DFT results

| crystal | case | theory | remark | a$_{iso}$(²⁷Al) [MHz] | ²⁷Al anisotropic hyperfine constant b (A∥ = a + 2b) [MHz] |
|---|---|---|---|---|---|
| aluminum nitride (AlN) | Sc–vacancy defect pair (Sc$_\text{Al}$–V$_\text{N}$), charge -2, spin 1/2, about C1 symmetry, nucleus: Al with 4 N at 1.86 to 1.90 Å, 5.27 Å from the atom with the most spin | HSE06 | the isotropic part lacks core polarization | 28.2 | 1.87 |